Crystal & Space group & Theory & Enthalpy of formation [eV atom⁻¹] \\
\hline
ScMgGeAs & #63 & DFT (r2SCAN) & -0.73 \\
LiSr₄GdAg₆(AsO₄)₆ & #2 & DFT (r2SCAN) & -1.77 \\
Ac₄SbSi₂O₈F & #11 & DFT (r2SCAN) & -3.36 \\
Cs8NiPt3As8 & C2/m & hybrid DFT (HSE06) & -0.59 \\
AgAuSc2O4 & P-6m2 & DFT (r2SCAN) & -2.46 \\
Mn₃Co₈Si₅ & #221 & DFT (r2SCAN) & -0.48 \\
Ni-diopside (CaNiSi₂O₆) & - & DFT (r2SCAN) & -2.79 \\
HgGeSe & #11 & r²SCAN+rVV10 & -0.10 \\
CsSc₄S₆ & #10 & DFT (r2SCAN) & -2.12 \\
Hf₈HgGa₂C₄Bi₄ & #25 & r²SCAN+rVV10 & -0.68 \\
NaLiTe & Pnma & optB86b-vdW & -1.03 \\
Y₄Si₉ & #174 & r²SCAN+rVV10 & -0.55 \\